Simulation summary

Compound, Symmetry, System, Functional, Remark, Result
SiO2/relaxed Si0.5Ge0.5(001), -, Ge atom (bonded to 3 Si at 2.38 to 2.39 Å and 1 Ge at 2.45 Å; 2.5 Å into the Si0.5Ge0.5 from the interface) in a stack, PBEsol ΔSCF on HSE06 geometries, atoms' shifts narrowly missed their lab check; one small model of the interface; the alloy is an ordered stand-in, germanium 2p binding energy minus its average over the interior of the Si0.5Ge0.5 -0.16 eV; initial-state shift ΔE_B of the Ge 2p level relative to its mean in the interior of the Si0.5Ge0.5 -0.19 eV; Ge 2p final-state shift vs. the mean BE inside the Si0.5Ge0.5 layer 0.03 eV
cluster of 4 Au atoms on Ru(0001) precovered with 0.25 ML of O at hcp sites in a (2×2) pattern, -, unreacted on the surface, r²SCAN+rVV10, "this method missed its lab check; a larger cell may hold a lower, longer shape; the slab's magnetism may be an artefact", energy of the heaped or upright form less the flat-lying form 0.29 eV
Y in place of Hf paired with a vacancy of O at the 180° domain wall on (010) in polar orthorhombic (Pca21) HfO2, -, "with the tetragonal pattern reversed and the polar layers in register, which is locally Pbca, charge +1, defect at (0, 0, 0) and (-0.25, -0.25, -0.25) of the non-polar parent's cell, 3-fold O site, one defect per 53 Å² of wall", HSE06 on r²SCAN+rVV10 geometries, "not checked against measurements; uncorrected for its images' field, which can attract the wall", E_b to the domain wall (positive if attractive) -0.012 eV; absolute energy difference between the two domains 0.661 eV
"SiN:H (Si-rich, amorphous, H content 13 at.%, model Si52N56H16)", -, "reaction Si-N + H2 → Si-H + H-N of one molecule with one Si-N bond, transition structure for attack on a 1.85 Å bond picked for a low-energy TS, target Si 4-fold coordinated by N, leaving N 3-fold by Si at 110° and 131° to the bond", r²SCAN+rVV10, the glass is a bond-switching model, imaginary-mode wavenumber with the rest of the host held rigid 833 1/cm; distance between the attacked Si and the leaving N 2.15 Å; separation between the Si under attack and the incoming molecule's attacking H 1.78 Å; d(H_attacking–H_transferred) 0.88 Å; N···H distance (leaving atom to transferred atom) 1.51 Å
fully passivated Ge(100)-2×1 with one OH on each dimer atom along one side of the row and one H on each along the other, -, "band of the C-H stretch of CH2 bonded to C and N (the higher in wavenumber of 2 such; one mode per cell) at the reacting site after the step O-H* + Hf(NEtMe)4 → O-Hf(NEtMe)3* + HNEtMe, slab model with a cell area of 1.3 nm²", PBEsol, the product may have lower forms, ν̃_harm 2954 1/cm
wurtzite-type Zn0.67Mg0.33O containing Y at 4.17% of cation sites and charge-balancing cation vacancies at 2.08% of cation sites, -, "unstressed, disorder represented by a single Zn29Mg16Y2O48 quasirandom cell", r²SCAN+rVV10, -, average Bader charge of Zn 1.28 e; average Bader charge of Mg 1.74 e; average Bader charge of Y 2.17 e; average Bader charge of O -1.44 e
cubic PtAl2 (platinum dialuminide), Fm-3m, "(111) surface plane, outer planes as cut: Al/Al/Pt/Al at depths of 0.0/1.7/2.6/3.4 Å", optB88-vdW//rev-vdW-DF2, not checked against measurements, E_vac − E_F 4.5 eV
4H-SiC(000-1) with bilayer-height steps and H termination away from the reaction site, -, "reaction N2(g) → N2* (addition to dangling bonds; one N atom bonds to each site) at an atom of a step's edge and a top atom bonded to it (bare Si and bare C), 2.62 nm² simulation cell", rev-vdW-DF2//r²SCAN+rVV10, not checked against measurements, E_ads before reaction (negative = bound) -0.15 eV; reaction energy from separated reactants to product 0.77 eV
gaseous Zr(NEt2)2, -, name: bis(diethylamido)zirconium, ωB97M-V//ωB97X-D3(BJ), -, weight of Zr-centered 5s orbitals in the relaxed anion's excess-electron orbital 56 %; weight of Zr-centered 4d orbitals in the relaxed anion's excess-electron orbital 28 %; fraction of the relaxed anion's excess-electron orbital outside the occupied free-atom shells 12 %; r.m.s. radius of the attached electron's orbital in the geometry-optimised anion 2.7 Å
gas-phase dissociative electron attachment e⁻ + WOF4(NHMe2) → WOF3(NHMe2) + F⁻, -, -, PBE0-D3(BJ)//ωB97X-D3(BJ), not checked against measurements, thermochemical threshold E_th(0 K) 1.64 eV
Rh_2/Gr, -, lowest-energy flat-lying configuration, r²SCAN+rVV10, -, "smallest Rh-Rh separation within the cluster 2.48 Å; minimum distance to surface C atoms 2.04 Å; net atomic charge summed over the cluster, Bader method 0.40 e; Σm_Hirshfeld over the cluster atoms (spin only) 1.8 μB; adhesion energy relative to the free cluster frozen in its supported geometry (positive = bound) 2.01 eV"
polar orthorhombic hafnia, Pca21, "Ta-for-Hf substitution (Ta(Hf)), spin magnetic moments of 1 and 0 μB in charge states -2 and -3, respectively, metastable in charge state -3", r2SCAN, one charge is never the lowest (negative U), mass-weighted structural difference ΔQ = (Σ m_i ΔR_i²)^½ between charge states -2 and -3 8.99 amu^½ Å; ΔR_max between charge states -2 and -3 0.51 Å